First-principles data

Within RPBE ΔSCF on r2SCAN+rVV10 geometries, a Ta atom (bonded to 5 Cl, and to N and 2 Ta of the surface) of intact adsorbed TaCl5 on uncovered, distorted (100) face of TaN in its cubic phase (areal coverage of 0.65 per square nanometer) (remark: its lab check passed, but had no case like this; the thin slab distorts; the surface is metastable, as it has a lower form; the slab is probably too thin, so it may be 0.4 eV off; less sure for a transition metal in a compound) is found to have a core-level Ta 4f7/2 binding-energy shift (relative to the substrate's own line) of -0.30 eV.